Simulation summary

According to r2SCAN meta-GGA, KAg3Cl2F4 (Cmmm, #65) (remark: doubtful) has a volume of 20 Å³ per atom.
At the DFT (PBEsol) level, Sc3As2S (Immm, #71) shows an elastic Debye temperature of 462.5 K.
At the r2SCAN meta-GGA level, the (010) surface of Ti2Ru (Cmcm, #63) (13.2 Å thick layer) shows a surface energy of 2.6 J/m².
At the r2SCAN+rVV10 level, the neutral Fe_Al defect in Ti2FeIr2PdAl2 (P-4m2, #115) (periodic cell with 32 atoms) shows a density of states within about 0.4 eV of the Fermi level of 0.468 states/eV per atom, a spin polarisation near the Fermi level of 12.45 %, a net spin moment of the cell of 7.793 μB and a largest spin moment on one atom of 3.315 μB.
At the r2SCAN+D3(BJ)-ATM level, a neutral N interstitial in Pd6CuGa (P4/mmm) (32-atom cell, from the pure elements) shows a defect formation energy of 1.9 eV.
According to DFT (PBEsol), Ti4Ir3 (P-1, #2) has an elastic Debye temperature of 355.1 K.
According to DFT (PBEsol), the (0001) surface of Co4Cu (R-3m) (10.1 Å film) has a work function of 5.2 eV.
At the HSEsol level, a sheet of NbWS2Te2 (Cm) (1 layer) shows a density of states within about 0.2 eV of the Fermi level of 0.471 states/eV per atom.
At the HSE12 level, In2STe2 (Imm2, #44) shows a theoretical smallest direct gap of 2.158 eV.
According to DD-r2SCANH+SOC, GaAlNSb (Cc, #9) has a theoretical widest gap near the Fermi level of 1.147 eV and a theoretical gap between filled and empty levels of 1.147 eV.
At the PET-OMat-S (machine-learned potential) level, the neutral Ag_i defect in CaAgZnSi2 (I-4m2, #119) (pure-element reservoirs, 25-atom supercell) shows a defect formation energy of 2.3 eV.
At the r2SCAN meta-GGA level, the neutral V_Rh defect in La2RhSi3 (P6/mmm, #191) (periodic cell with 24 atoms) shows a mean outward shift of the defect site's first shell of neighbours of 0.039 Å and a largest shift of a host atom of 0.039 Å.
According to r2SCAN+D3(BJ), the neutral V_P defect (next to 4 Al) in GaAl2P3 (P3m1, #156) (pure-element reservoirs, 24-atom supercell) (remark: doubtful: it includes the strain energy of another functional's geometry) has a defect formation energy of 4.6 eV.
At the HSE06 hybrid DFT level, the neutral B_i defect in Ti3GaN2 (P6_3/mmc, #194) (pure-element reservoirs, 48-atom supercell) (remark: doubtful: it includes the strain energy of another functional's geometry) shows a defect formation energy of 1.6 eV.
According to SevenNet-l3i5+D3(BJ) (machine-learned potential), the neutral V_In defect in InAl5P2As4 (P3m1, #156) (pure-element reservoirs, 48-atom supercell) has a defect formation energy of 0.8 eV.
At the WC level, the Sn_Ga defect in BaAu2GaGe (Cmme, #67) (on 1 of 6 sublattice sites) shows a density of states within about 0.4 eV of the Fermi level of 0.475 states/eV per atom.